compound & system & method & Voronoi spin population of the atom [electrons] \\
\hline
elemental silicon (Si) & Cl$_\text{Si}$, charge +2, spin 1/2, about C2v symmetry, nucleus: Si with 4 Si at 2.35 to 2.37 Å, 3.54 Å from the atom with the most spin, mean of 2 alike & r²SCAN on HSE06 geometries & 0.009 \\